Computed values

crystal & symmetry & system & method & remark & electron band mass [m0] \\
\hline
Cd₁₂S₁₀TeSe & P1, no. 1 & - & BLYP+D3 & - & 0.11 \\
Cd₃PbSn₂S₆ & Pm, no. 6 & - & DFT-LDA & - & 0.47 \\
GeBiSbTe₄ & R3m, no. 160 & - & DFT-LDA & - & 0.11 \\
ordered YSc₂Al₀.₅In₀.₅N₄ & P1̄, no. 2 & - & DFT-LDA & - & 0.34 \\
Na₃Y₂InS₆ & C2/m, no. 12 & - & GGA-PBEsol & - & 0.55 \\
ordered SbOBr₀.₅I₀.₅ & P4mm, no. 99 & - & DFT-LDA & - & 0.33 \\
Cs5AgS3 & P-62m & - & GGA-PBE & - & 0.36 \\
ordered Sr₀.₅Ca₀.₅H₂ & Pmc2₁, no. 26 & - & GGA-PBEsol & - & 0.66 \\
ordered LaAl₀.₅Ga₀.₅O₃ & C2/m, no. 12 & - & PBE+D3 & - & 0.66 \\
ScAlNb₂O₈ & C222, no. 21 & - & r²SCAN & doubtful & 0.53 \\
3R-molybdenum diselenide & R3m, no. 160 & two-dimensional structure, 2L & PBE+D3(BJ) & - & 0.69 \\
KRb₃SeS₄ & R3m, no. 160 & - & GGA-PBE & - & 1.92 \\
CaFCl & P3m1, no. 156 & two-dimensional structure, 1-layer & PBE+D3(BJ) & - & 0.88 \\
ordered GaTe₀.₅Se₀.₅ & P6₃mc, no. 186 & two-dimensional structure, 1-layer & DFT-LDA & - & 0.15 \\
ordered Cs₀.₂₅Rb₀.₇₅H & Pm3̄m, no. 221 & - & SCAN & - & 0.48 \\
InAlO₃ & R3c, no. 161 & - & GGA-PBEsol & - & 0.28 \\
Mg4SnGeSi2N8 & P1 & - & GGA-PBEsol & - & 0.29 \\
ordered Ba₀.₅Sr₀.₅HfO₃ & Cmmm, no. 65 & - & r²SCAN & - & 0.50 \\
CdMnCl₄ & C2/m, no. 12 & - & LDA+U & - & 0.42 \\
Sc₂GeSiO₇ & Cm, no. 8 & - & GGA-PBEsol & - & 2.20 \\
MgZnCd₄O₆ & Cm, no. 8 & - & GGA-PBE & doubtful: the gap is so narrow that the bands may be inverted & 0.08 \\
BiVO₄ (bismuth vanadate) & P4/nbm, no. 125 & - & PBE+U & doubtful & 1.01 \\
ordered InP₀.₅Sb₀.₅ & Cm, no. 8 & - & mBJ & - & 0.04 \\
ordered Sn₀.₅Si₀.₅O₂ & Immm, no. 71 & - & r²SCAN+rVV10 & - & 0.31 \\